Simulation summary

With r²SCAN, we obtain for Ni₅Pd₃ (P4/mmm) a calculated electronic band gap of 0.0 eV.

With HSE, we obtain for EuHfF₇ (P2₁) a calculated electronic band gap of 5.1 eV.

With r2SCAN+rVV10, we obtain for Nb₃As₄ (I4̄3d) a calculated electronic band gap of 0.0 eV.

Calculations on CaSn₂ (P6₃/mmc) with HSE yield a calculated electronic band gap of 0.0 eV.

Calculations on Sc₂Te₂Se (C2/m) with r2SCAN+rVV10 (remark: without spin-orbit coupling) yield a calculated electronic band gap of 0.1 eV.

With r²SCAN, we obtain for InPaO₄ (C2/c) a calculated electronic band gap of 3.4 eV.

Calculations on CO₂ (carbon dioxide) (Ima2) with HSE yield a calculated electronic band gap of 6.0 eV.

With HSE, we obtain for Cu₂CoTiS₄ (I4̄2m) a calculated electronic band gap of 1.6 eV.

Calculations on GdAsO₃ (P6₃/mmc) with r²SCAN yield a calculated electronic band gap of 1.6 eV.

With r²SCAN, we obtain for AuGaHfO₃ (P2₁/c) a calculated electronic band gap of 0.0 eV.

Calculations on Sc2IrO5 (Cmcm) with r²SCAN yield a calculated electronic band gap of 0.0 eV.

With r²SCAN, we obtain for Sr₃O₂ (Pmmn) a calculated electronic band gap of 0.0 eV.

With HSE, we obtain for Ag₂MgSnSe₄ (I4̄2m) a calculated electronic band gap of 1.0 eV.

Calculations on C2SO4F4 (P21/c) with HSE yield a calculated electronic band gap of 8.5 eV.

In the lab, GeS2 (amorphous) shows an optical gap of 3.2 eV (298 K, approximate). Calculations on orthorhombic GeS2 (Fdd2) with DD-r2SCANH with spin-orbit coupling yield a calculated electronic band gap of 4.2 eV.

With r²SCAN, we obtain for Mg₄V₄Cr₅Cu₄Zn₃Sn₄ (C2/m) a calculated electronic band gap of 0.0 eV.

Calculations on ordered FeGa₁.₅Al₂.₅ (Fmm2) with r²SCAN yield a calculated electronic band gap of 0.0 eV.

With HSE, we obtain for Er₂NiAs₂ (P6₃/mmc) (remark: 4f levels left out) a calculated electronic band gap of 0.0 eV.

With r2SCAN+rVV10, we obtain for NiCo3S4 (R3m) a calculated electronic band gap of 0.0 eV.

Calculations on NiNbF8 (P1) with r2SCAN+U+rVV10 yield a calculated electronic band gap of 1.3 eV.

Calculations on Th₅Ir₂H₈O₆ (I4/mmm) with HSE yield a calculated electronic band gap of 0.0 eV.

Calculations on Cu₃VO₆ (P1̄) with r²SCAN yield a calculated electronic band gap of 0.4 eV.

With r2SCAN+rVV10, we obtain for K₇P₃ (P2₁/m) a calculated electronic band gap of 0.0 eV.

Calculations on MnFeRuO₆ (Pmn2₁) with r2SCAN+U yield a calculated electronic band gap of 0.0 eV.

With r2SCAN+rVV10, we obtain for Te₂S₆ (Fddd) (NM calculation) a calculated electronic band gap of 1.5 eV.

With r²SCAN, we obtain for BaTiAs₂ (P4/nmm) a calculated electronic band gap of 0.0 eV.

Calculations on LiSc₂O₃ (C2/m) with HSE yield a calculated electronic band gap of 0.0 eV.

With r²SCAN, we obtain for ordered Sc₀.₆In₀.₄N (Pm) a calculated electronic band gap of 0.0 eV.

Calculations on Sc₃AsO₆ (P3̄m1) with r2SCAN+rVV10 yield a calculated electronic band gap of 0.7 eV.

With r2SCAN+rVV10, we obtain for La3MoAs5 (P21/m) a calculated electronic band gap of 0.0 eV.

With HSE, we obtain for Pb2TiReO6 (C2/m) a calculated electronic band gap of 1.1 eV.

Calculations on HoOCl (holmium oxychloride) (P4/ncc) with HSE (remark: 4f levels left out) yield a calculated electronic band gap of 6.2 eV.